First-principles data

## amorphous InGaZnO4 with a low mass density of 4.75 g cm⁻³, interstitial H (charge 0; as H on metal; nearest metals Zn at 1.6 Å, In at 2.1 Å, Zn at 3.2 Å, In at 3.5 Å and Ga at 3.6 Å)
hybrid DFT (HSE06) results
remark: not checked against measurements; a learned potential made the glass; the structure isn't a minimum in HSE06
E(q) − ½[E(q−1) + E(q+1)], positive when this form is never stable, hydride only at -1: 2.23 eV

## amorphous Ga-Zn oxide (Ga:Zn = 1:5), interstitial H (charge 0; as H on metal; nearest metals Zn at 1.7 Å, Zn at 1.8 Å, Zn at 3.0 Å, Zn at 3.2 Å and Zn at 3.3 Å)
hybrid DFT (HSE06) results
remark: not checked against measurements; a learned potential made the glass
E(q) − ½[E(q−1) + E(q+1)], positive when this form is never stable, hydride only at -1: 1.93 eV